Within rev-vdW-DF2, the reaction Mo(PhEt)2* + O* → Mo(cyclo[C(CHCH3)CHCHCHCHCH])(PhEt)* + OH* on Mo(321) precovered with 7.8 O per nm² (1.67 nm² cell, PhEt: ethylbenzene) (remark: this method missed its lab check on clean surfaces' barriers; a pose with a barely broken bond is lower; an adsorbate's ring lies on the surface, and has nearly left its metal; an adsorbed state may be short-lived; the layer rearranges into a higher form than its reference, and a lower one may exist; the barrier may be far too high, as the path may not begin at the reactant's lowest pose; only an estimate, as no saddle converged) is found to have a barrier height from the separately adsorbed reactants of 1.94 eV.
the reaction Rh(CH2CHCHCH2)(Cp)* + O* → Rh(CH2CHCCH2)(Cp)* + OH* on Rh(111) precovered with 10.2 O per nm² (cell cross-section 1.57 nm^2) was studied in optB88-vdW//rev-vdW-DF2 (remark: the same calculation in rev-vdW-DF2 missed its lab check on clean surfaces' barriers; an adsorbate's ring lies on the surface, and has nearly left its metal; the barrier may be too high, as the path starts above the reactants' lowest state), where its barrier height from the separately adsorbed reactants equals 1.82 eV.